r2SCAN gives CoGa₃ (P4₂/mnm) a small-sphere absorption in water over the 400–700 nm range of 7.1 μm²/μm³ and a small-sphere absorption in water over the 700–1350 nm range of 4.9 μm²/μm³.